Task: estimate the DFT-r2SCAN result for SrCuGa2 intermetallic (Cmcm).
Answer: real permittivity ε′ at 633 nm -0.10 and dielectric loss factor ε″ at 633 nm wavelength 14

Q: What does DFT-r2SCAN give for PdAuSb2 (P-3m1)?
A: The N(EF) with SOC is 0.39 per eV per atom.